1. Si(100)-(2×1), with one H on each dimer atom, etch step (*Si)2(*SiH)SiH + HCl(g) → (*Si)2SiHCl + *SiH2 (HCl breaking the Si-Si dimer bond; doped with As; As in place of a subsurface Si, two bonds from the site), 1.18 nm² cell: r2SCAN+rVV10 (remark: a state is metallic, and so sensitive to the k-mesh; for very heavy doping, and the dopant's effect is uncertain by about 0.1 eV) newly formed Si–Cl bond distance in the product state 2.07 Å, newly formed Si–H bond distance in the product state 1.48 Å